Simulation summary

With r2SCAN+rVV10, we obtain for Na3Tb2DyTe6 (C2/m) (remark: 4f levels left out) an energy above hull of 0.0 meV/atom, a density of 5.85 g/cm³ and a formation energy with spin-orbit coupling of -1.558 eV/atom.

Calculations on thortveitite-type Mg₂P₂O₇ with r²SCAN yield a field gradient Vzz (Mg) of 1.81 ×10²¹ V/m², a field gradient's asymmetry (Mg) of 0.09, a quadrupole coupling size (Mg) of 8.69 MHz, a highest NQR line (Mg) of 2.60 MHz, a field gradient Vzz (P) of 6.82 ×10²¹ V/m² and a field gradient's asymmetry (P) of 0.05.

Calculations on AuPuBr₆ (No. 12) with r2SCAN+rVV10 yield an electron effective mass of 4.30 electron masses.

Calculations on NiV₂O₆ (No. 162) with r2SCAN+U yield a hole mass (in the ab plane) of 5.5 m_e and a hole mass (along c) of 1.8 m_e.